Calculated properties

SnMnTl2Te4 in I-42m
functional: BLYP
magnetic moment: 0.0 μB per atom

WCuO3F2 in P2_1/m, 4 GPa
functional: DFT-PBEsol
magnetic moment: 0.1 μB per atom

Ti3Cu4 in I4/mmm, -1.2% biaxial strain in the (001) plane
functional: OFR2
magnetic moment: 0.1 μB per atom

FeCaOTe in P2_1/m
functional: DFT-HSE06
magnetic moment: 0.0 μB per atom

UAs2 in Pnma, biaxially strained by +1.2% in the (100) plane
functional: DFT-HSE06
magnetic moment: 0.7 μB per atom

InAl2GaCo3 in C2/m, biaxially strained by -3% in the (001) plane
functional: DFT-r2SCAN
magnetic moment: 0.2 μB per atom

paramontroseite VO2
functional: DFT-HSE06
magnetic moment: 0.3 μB per atom

Sr3Fe2CuO8 in Pmmm
functional: DFT-PBEsol
magnetic moment: 0.5 μB per atom

CoIr9Ru2 in P4/mmm, biaxially strained by +2.4% in the (001) plane
functional: DFT-PBEsol
remark: doubtful
magnetic moment: 0.1 μB per atom

MnCr3Pt12 in Im-3m
functional: DFT (LDA)
magnetic moment: 0.7 μB per atom

GaTlCr4 in P4/nmm
functional: DFT-r2SCAN
remark: doubtful
magnetic moment: 0.0 μB per atom

L12 GaFe3, -1.5% strain applied along the [111] axis
functional: optPBE-vdW
magnetic moment: 1.7 μB per atom

VNbO4 in Pmc2_1
functional: DFT-r2SCAN
magnetic moment: 0.3 μB per atom

FeCo in P-3m1
functional: DFT-HSE06
magnetic moment: 2.5 μB per atom
measured: FeCo (Pm-3m): saturation moment per atom 2.5 μB (0 K)

Bi2Cr2Ra in I4/mmm, +2% (110) biaxial strain, out-of-plane dimension fixed
functional: DFT-r2SCAN
magnetic moment: 0.0 μB per atom

Ni3Co in Pmmn
functional: DFT-r2SCAN
magnetic moment: 1.0 μB per atom
measured: Ni3Co (Fm-3m): saturation moment per atom 0.9 μB (extrapolated to 0 K and infinite field, magnetic induction)